[transition-state theory on rev-vdW-DF2//r2SCAN+rVV10] Cu(111) (clean surface), (ethylcyclopentadienyl)(pyrrolyl)ruthenium adsorbed on a full inhibitor layer of butanethiol (bound by BuSH → C4H9S* + ½ H2; 6.1 per nm²), less one molecule per cell,, 1.48 nm² cell (remark: not checked against measurements; with estimated vibrations): log10 of the rate constant for non-dissociative desorption in s⁻¹ at 150 °C = 12.9
[transition-state theory on optB88-vdW//r2SCAN+rVV10] clean TiN(100) surface, Mo(CO)6 adsorbed on a full inhibitor layer of butanethiol (bound by BuSH → C4H9S* + ½ H2; 5.6 per nm²), 1.78 nm² cell (remark: not checked against measurements; its electronic state is in doubt; the reference layer relaxed to a lower form; with estimated vibrations): log10 of the rate constant for non-dissociative desorption in s⁻¹ at 150 °C = 12.7
[transition-state theory on rev-vdW-DF2//r2SCAN+rVV10] amorphous SiO2 with 4.1×10¹⁴ OH/cm², tricarbonyl(trimethylenemethane)ruthenium adsorbed on a full inhibitor layer of octylphosphonic acid (bound by OctPO3H2 + OH* → PC8H18O3* + H2O; 4.1 per nm²), less one molecule per cell,, 1.45 nm² cell (remark: not checked against measurements; one patch of a glass that a learned potential made; the reference layer relaxed to a lower form; the slab has a lower form; with estimated vibrations): log10 of the rate constant for non-dissociative desorption in s⁻¹ at 150 °C = 12.7